| Formula | Symmetry | System | Functional | Surface energy [J/m2] |
|---|---|---|---|---|
| trigonal LaGaGeH | P3m1, No. 156 | (10-11) slab | r²SCAN+rVV10 | 0.63 |
| hexagonal Zr4CuAl | P-6m2, No. 187 | (21-30) slab | r²SCAN | 1.79 |
| tetragonal Zr3Si2 | P4/mbm, No. 127 | (100) slab | r²SCAN | 2.17 |
| orthorhombic Mg2PtO4 | Imma, No. 74 | (001) slab | r²SCAN+rVV10 | 1.56 |
| orthorhombic BaLaCuTe3 | Pnma, No. 62 | (101) slab | r²SCAN+rVV10 | 0.53 |
| triclinic AuSe4S2Br2 | P-1, No. 2 | (110) slab | r²SCAN+rVV10 | 0.26 |
| trigonal Rb2Sc2In2O7 | P-31m, No. 162 | (10-11) slab | r²SCAN | 0.96 |
| monoclinic Dy2RhGa3 | Cm, No. 8 | (001) slab | r²SCAN | 1.20 |
| rhombohedral Y6IrO12 | R-3, No. 148 | (21-31) slab | r²SCAN | 1.12 |
| orthorhombic Cd2SiO4 | Pnma, No. 62 | (310) slab | r²SCAN | 0.77 |
| tetragonal ThCr2Si2C | P4/mmm, No. 123 | (001) slab | GGA-PBEsol | 2.06 |
| tetragonal Zr2Si | I4/mcm, No. 140 | (001) slab | r²SCAN | 2.12 |